Calculated properties

compound, method, remark, segregation energy from its most stable site in bulk Al (negative if bound) [eV]
Zr transport along the Σ11 (113)/[1-10] symmetric tilt grain boundary in face-centred cubic Al, RPBE, the same calculation in r2SCAN missed its lab check, -0.33